Calculated properties

At the optB88-vdW//r2SCAN+rVV10 level, an inhibitor layer of octylphosphonic acid (bound by OctPO3H2 → PC8H18O3* + ½ H2) on clean Cu(111) surface (1.48 nm² cell) (remark: r2SCAN+rVV10 missed its lab check on layers' densities and losses) shows a saturation coverage (until sites run out or further molecules gain over 1.4 eV less than the first) of 5.4 molecules per nm².
At the RPBE//r2SCAN+rVV10 level, an inhibitor layer of bis(dimethylamino)dimethylsilane (bound by SiMe2(NMe2)2 → SiC6H17N2* + ½ H2) on bare Mo(110) (1.54 nm² cell) (remark: r2SCAN+rVV10 missed its lab check on layers' densities and losses; the full layer is bonded otherwise than a lone molecule) shows a saturation coverage (until sites run out or further molecules gain over 1.5 eV less than the first) of 2.0 molecules per nm².
At the r2SCAN+rVV10 level, an inhibitor layer of aniline (bound by aniline + F* → C6H6N* + HF) on a-SiO2 with 4.1 F/nm² (1.45 nm² cell) (remark: this method missed its lab check on layers' densities and losses; one patch of a glass that a learned potential made; the full layer is unfavourable at 200 °C and 100 Pa; the slab has a lower form; this layer may not form) shows a saturation coverage (until sites run out or further molecules gain over 0.5 eV less than the first) of 3.4 molecules per nm².
According to ωB97M-V//r2SCAN+rVV10, an inhibitor layer of butyl(dimethylamino)dimethylsilane (bound by SiMe2(nBu)(NMe2) + H* → SiC6H15* + C2H7N) on amorphous HfO2 with 6.7 OH per nm² (1.19 nm² cell) (remark: r2SCAN+rVV10 missed its lab check on layers' densities and losses; one patch of a glass that a learned potential made) has a saturation coverage (until sites run out or further molecules gain over 0.7 eV less than the first) of 2.5 molecules per nm².
At the r2SCAN+rVV10 level, an inhibitor layer of aniline (bound by aniline + OH* → C6H6N* + H2O) on amorphous Al2O3 with 7.2 OH per nm² (1.11 nm² cell) (remark: this method missed its lab check on layers' densities and losses; one patch of a glass that a learned potential made; the full layer is unfavourable at 200 °C and 100 Pa; the slab has a lower form) shows a saturation coverage (until sites run out or further molecules gain over 0.6 eV less than the first) of 4.5 molecules per nm².
According to r2SCAN+rVV10, an inhibitor layer of methanesulfonic acid (bound by MeSO3H → CH3SO3* + ½ H2) on bare Ru(0001) (1.57 nm² cell) (remark: this method missed its lab check on layers' densities and losses) has a saturation coverage (until sites run out or further molecules gain over 1.4 eV less than the first) of 5.7 molecules per nm².
At the r2SCAN+rVV10 level, an inhibitor layer of trimethoxy(phenyl)silane (bound by SiPh(OMe)3 → SiC9H13O3* + ½ H2) on clean W(110) surface (1.48 nm² cell) (remark: this method missed its lab check on layers' densities and losses; a molecule has in effect broken) shows a saturation coverage (until sites run out or further molecules gain over 2.0 eV less than the first) of 1.3 molecules per nm².
At the optB88-vdW//r2SCAN+rVV10 level, an inhibitor layer of dichlorodimethylsilane (bound by SiMe2Cl2 + H* → SiC2H6Cl* + HCl) on amorphous Si3N4 with 4.3 NH2 and 4.3 NH per nm² (1.16 nm² cell) (remark: r2SCAN+rVV10 missed its lab check on layers' densities and losses; one patch of a glass that a learned potential made; the slab has a lower form) shows a saturation coverage (until sites run out or further molecules gain over 0.5 eV less than the first) of 2.6 molecules per nm².